Within AM05, ordered Ge0.5Si2.5N4 in R-3m is found to have a theoretical smallest valence-to-conduction band gap at the same k-point of 2.369 eV. K2CdZnSb2 in P-6m2 was studied in PBEsol, where its lowest zone-center optical phonon frequency (negative if imaginary) equals 20.54 1/cm. Within PBEsol, ErNbO4 in I-4m2 (-1% equibiaxial strain in (001)) is found to have a strain component in the direction normal to (001) of 1.344 %. Pt3CoGeSi3 in Pm (at 16 GPa) was studied in PBEsol, where its lattice constant a equals 5.300 angstrom, its b-axis lattice constant equals 3.461 angstrom, its c equals 5.823 angstrom, its crystal density equals 12.45 g cm⁻³ and its average nearest-neighbour interatomic distance equals 2.325 angstrom. Mn2Ni in I4/mmm was studied in MEAM (force field) (remark: not the ground state), where its B_0 equals 148 GPa. Sc2O3 in R-3c (4 GPa) was studied in r2SCAN, where its orientationally averaged effective hole mass (harmonic average) equals 1.348 m₀. Within GFN1-xTB (tight binding), Al3P2As in I-4m2 is found to have a lowest zone-center optical phonon frequency (negative if imaginary) of 81.66 1/cm. InB2N2P in P3m1 was studied in MACE-MPA-0 (machine-learned potential) (remark: doubtful: it relaxed to a cell whose proportions differ from the given one's by over 8%), where its C44 equals 64.07 GPa, its ν_VRH equals 0.351, its aggregate compressional wave velocity V_P equals 7.228 km/s, its transverse wave speed c_T in a polycrystalline solid equals 3.466 km/s and its Debye temperature from elastic constants equals 527.1 K.